1. platinum(II) sulfide (PtS) [P4_2/mmc, no. 131]: GFN1-xTB (tight binding) (remark: doubtful: it relaxed to a cell whose proportions differ from the given one's by over 8%) calculated energy band gap 0.0 eV [experiment: band gap = 0.64 eV (thermal gap)]
2. Mn2Fe3Pd2Ni3 [P4/mmm, no. 123]: hybrid DFT (HSE06) calculated energy band gap 0.0 eV
3. Mg4Hg3Se3Te4 [R3m, no. 160], same cell size and shape as Cd4Hg3Se3Te4: DFT (PBEsol) (remark: doubtful: the gap is so narrow that the bands may be crossed or inverted) calculated energy band gap 0.1 eV
4. CH7Ga3O [P-1], -3.6% biaxial strain in the (010) plane: r²SCAN0 calculated energy band gap 4.6 eV